DFT results

Q: What does CHGNet 0.3.0 (machine-learned potential) give for Ru2Sr3O7 (space group I4/mmm) (+5.4% [110]/[001] shear strain)?
A: The strain energy per atom is 4.229 meV per atom and the tangential stress is 1.932 GPa.

Q: What does r2SCAN+D3(BJ) give for Sn2ZrS4Se2 (space group C2/m) (+3% biaxial (001) strain at constant perpendicular cell length)?
A: The strain energy per atom is 18.84 meV per atom and the average of the two in-plane principal stresses (tension taken as positive) is 3.994 GPa.

Task: estimate the PET-OMat-S (machine-learned potential) result for orthorhombic MgSiN2 (+0.8% uniaxial deformation along [001]).
Answer: strain energy per atom 0.585 meV per atom and applied uniaxial stress (σ > 0 for tension) 2.210 GPa

Q: What does PET-MAD-S 1.6 (machine-learned potential) give for Pb3Ni2IrLa3 (space group P-62m) (-2.25% biaxial (0001) strain at constant perpendicular cell length)?
A: The strain energy per atom is 13.24 meV per atom and the average of the two in-plane principal stresses (tension taken as positive) is -3.975 GPa.

Q: What does DFT (PBEsol) give for Sn5Ba3 (space group Cmcm) (under biaxial strain of +1% in the (001) plane)?
A: The strain energy per atom is 1.316 meV per atom and the average of the two in-plane principal stresses (tension taken as positive) is 0.730 GPa.

Q: What does SevenNet-0+D3(BJ) (machine-learned potential) give for SO3 (space group P21/c) (+1% uniaxial deformation along [001])?
A: The strain energy per atom is 0.069 meV per atom and the applied uniaxial stress (σ > 0 for tension) is 0.190 GPa.

Task: estimate the EAM (force field) result for C14 Laves phase Co2Ta (under biaxial strain of +1.2% in the (10-10) plane).
Answer: strain energy per atom 3.309 meV per atom and average of the two in-plane principal stresses (tension taken as positive) 3.342 GPa

Task: estimate the DFT (PBEsol) result for AgAlGeO4 (space group I-4) (+2.4% biaxial strain in the (001) plane).
Answer: strain energy per atom 3.772 meV per atom and average of the two in-plane principal stresses (tension taken as positive) 1.812 GPa